First-principles data

| Compound | Space group | Case | measured | Functional | Remark | Result |
|---|---|---|---|---|---|---|
| Ta2O5 | Cmmm | -1% biaxial strain in the (001) plane | unstrained Ta2O5 (phase not stated): density = 8.2 g/cm³ (printed as specific gravity) | GGA-PBEsol | - | lattice constant a 3.807 Å; lattice constant b 12.89 Å; lattice constant c 3.870 Å; density 7.730 g/cm³; mean distance to the nearest neighbour 1.923 Å; shortest distance from Ta to its first shell of neighbours 1.886 Å |
| Hf3NiSi4 | Pm | - | - | GGA-PBE | doubtful: it includes the strain energy of another functional's geometry | energy of formation -0.55 eV per atom |